Crystal & System & Method & Remark & Result \\
\hline
unsupported (001) nanosheet comprising 2 cationic layers of m-ZrO$_{2}$ (P21/c) & with 2 H2O taken up on each face per 27 Å² cell & HSE06 on r2SCAN+rVV10 geometries & not checked against measurements; sensitive to the arrangement of H; the k-mesh can miss a band edge & average ionization potential of the two surfaces 7.26 eV; χ (mean of both faces) 1.71 eV; theoretical E$_{g}$ (counting any surface states) 5.6 eV \\
a free-standing (101) film of 3 cation layers cut from tetragonal (P42/nmc) HfO2 & indexed on a 3.6 × 3.6 × 5.2 Å cell, with 4 × (O replaced by 2 F) on each face per 45 Å² cell & r2SCAN+rVV10 & the same calculation in HSE06 missed its lab check; it may have no barrier to the lower form; only metastable; the k-mesh can miss a band edge & bulk-referenced ionization potential (average of the two surfaces) 10.56 eV \\
freestanding Hf$_{0.5}$Zr$_{0.5}$O$_{2}$ membrane with (100) faces and 6 cation layers, derived from the centrosymmetric Pbcn polymorph & indexed on a 4.9 × 5.7 × 5.2 Å cell, Hf and Zr in alternate planes, at +1.5% biaxial strain, bare & HSE06 on r2SCAN+rVV10 geometries & this method missed its lab check; the k-mesh can miss a band edge & bulk-referenced ionization potential (average of the two surfaces) 8.72 eV \\